First-principles data

r²SCAN gives Cs3K2IrO6 [C2/m] a local magnetic moment on Ir of 0.77 Bohr magnetons.
r²SCAN gives orthorhombic FePd₅Cu₂ [Fmm2] a local magnetic moment on Fe of 3.53 Bohr magnetons.
r²SCAN gives monoclinic CuAu₂F₈ [P2₁/c] a local magnetic moment on Cu of 0.77 Bohr magnetons.
r²SCAN gives tetragonal Sr₂RhIr₃As₄ [P-4m2] a local magnetic moment on Rh of 0.22 Bohr magnetons.
r2SCAN+U predicts that MgFeCrO4 [P4122] has a local magnetic moment on Fe of 4.01 Bohr magnetons and a local magnetic moment on Cr of -2.45 Bohr magnetons.
r2SCAN+U predicts that monoclinic NiP₅O₁₄ [P2₁/c] has a local magnetic moment on Ni of 1.80 Bohr magnetons.
r2SCAN+rVV10 predicts that monoclinic Tl₄NpS₄ [C2/m] has a local magnetic moment on Np of 2.94 Bohr magnetons.
r²SCAN predicts that orthorhombic VCr₂Ga [Ama2] has a local magnetic moment on V of -1.79 Bohr magnetons and a local magnetic moment on Ga of -0.03 Bohr magnetons.
r2SCAN+rVV10 predicts that Cs4LaCe3S8 [R-3m] has a local magnetic moment on Ce of 0.99 Bohr magnetons.
r²SCAN gives orthorhombic RbFeU₂S₄ [Cmcm] a local magnetic moment on Fe of -2.70 Bohr magnetons and a local magnetic moment on U of 2.46 Bohr magnetons.
r²SCAN gives monoclinic Pd₄Pt₃Cu [C2/m] a local magnetic moment on Cu of 0.05 Bohr magnetons.
r²SCAN gives cubic ScFe₄In [F-43m] a local magnetic moment on Sc of -0.47 Bohr magnetons, a local magnetic moment on Fe of 2.71 Bohr magnetons and a local magnetic moment on In of -0.09 Bohr magnetons.